First-principles data

At the r2SCAN meta-GGA level, a Ga atom (neighbours O at 1.81, 1.83 and 1.84 Å; nearest metal Ga at 2.88 Å; 1.81 Å from the defect) at an O vacancy (charge +1; the missing O was bonded to 2 Ga and 1 Zn; nearest metals Ga at 1.4 Å, Ga at 1.8 Å, Zn at 2.6 Å, Ga at 3.5 Å and Zn at 3.6 Å) in amorphous Ga-Zn-O with Ga:Zn = 2:1 (remark: not checked against measurements; a learned potential made the glass; this method's Ga and In couplings were 30 to 70% too small in two measured radicals; the isotropic part lacks core polarization; this form is never the stable one in HSE06) shows an isotropic hyperfine parameter for ⁶⁹Ga of 895 MHz, a ⁶⁹Ga principal hyperfine coupling (smallest in magnitude) of 841 MHz, an intermediate-magnitude principal value of the ⁶⁹Ga hyperfine tensor of 843 MHz and a principal value of A(⁶⁹Ga) with the largest magnitude of 1002 MHz.
According to r2SCAN meta-GGA, substitutional Ti at the In site with added H near the interface between amorphous Al2O3 and bixbyite In2O3(001) (in bixbyite In2O3, 3.7 Å from interface 1) (remark: one site in one model; this method missed its lab check) has an O–H separation at charge state +2 of 0.991 Å, an oxygen–hydrogen harmonic stretching wavenumber, charge state +2 of 3215 cm-1, an anharmonic O–H stretching frequency, charge state +2 of 2904 cm-1, a harmonic O–²H stretching frequency, charge state +2 of 2340 cm-1 and an anharmonically corrected O-D stretch wavenumber for charge state +2 of 2177 cm-1.
According to GGA-PBEsol, the band of the Si-H stretch of SiH bonded to three Si (2 modes per cell) at the reacting site before the step AsH3(g) → AsH2* + H* (at two bonded surface atoms (bare Si and bare Si)) on H/Si(110) (H-capped everywhere but the reacting site) (1.3 nm² per periodic cell) has a mean bond distance of the stretching bonds of 1.509 Å.
At the TASK on r2SCAN geometries level, germanium (space group Fd-3m) with a substitutional boron concentration of 1.4×10²¹ atoms/cm³ (3.12 at.%) (periodic neutral impurities, r2SCAN lattice of the undoped host, spin-orbit coupling neglected, conduction band minimum taken at the L point) (remark: not checked against measurements) shows a folding-corrected band slope dE/dk at the Fermi surface relative to the undoped band's of 0.98, an unfolded-band spectral weight at k_F of 98 %, a boron admixture in the band at the Fermi energy of 2.3 % and a projected weight of the undoped band on the atom to be replaced, at the Fermi surface of 3.1 %.